Simulation summary

## Cd2Mg2SeTe3 [P3m1], +4.5% shear deformation between [1-100] and [11-20]
LDA results
calculated minimum direct band gap: 0.871 eV

## PdPtSrZn [R3m]
r2SCAN+SOC results
electronic DOS in a window of about ±0.2 eV centered on the Fermi energy: 0.314 states/eV per atom
⟨vF⟩: 6.800 10⁵ m/s

## PtS6SnTi [R3], (0001) plane strained biaxially by +1.2%
rVV10 results
volume per atom: 21.5 Å^3/atom

## F [Fmmm], at 2 GPa
LDA results
calculated band gap: 1.07 eV

## Be4CdZn3Se8 [P3m1]
HLE16 results
calculated minimum direct band gap: 2.509 eV

## YAgZnAl2 [I4mm]
N12 results
electronic DOS in a window of about ±0.2 eV centered on the Fermi energy: 0.435 states/eV per atom

## AsGa3InSb3 [Pmm2]
r2SCAN results
lowest Γ-point phonon frequency excluding acoustic modes (imaginary reported as negative): 43.43 cm⁻¹

## Cu3Ge2SiZr3 [P-62m]
r2SCAN results
ρab (phonon-limited, 300 K): 253.0 μΩ-cm
ρc (phonon-limited, 300 K): 52.40 μΩ-cm
electron-phonon interaction constant lambda: 0.630
electronic MFP λe (T = 300 K): 2.374 nm

## Al3PtTiW [Amm2]
OFR2 results
electronic DOS in a window of about ±0.2 eV centered on the Fermi energy: 0.356 states/eV per atom

## PtPd2Mg [P4/mmm]
PBEsol results
electronic DOS in a window of about ±0.2 eV centered on the Fermi energy: 0.959 states/eV per atom
⟨vF⟩: 3.526 10⁵ m/s
Voigt–Reuss–Hill shear modulus: 59.97 GPa
modulus of elasticity (Hill average): 161.1 GPa
elastic stiffness c11: 215.5 GPa
elastic stiffness c12: 139.8 GPa

## HfSn2Ti [P4/mmm]
PBEsol+SOC results
electronic DOS in a window of about ±0.2 eV centered on the Fermi energy: 0.562 states/eV per atom
⟨vF⟩: 4.183 10⁵ m/s

## GeLiN [P63mc]
r2SCANh results
calculated band gap: 2.37 eV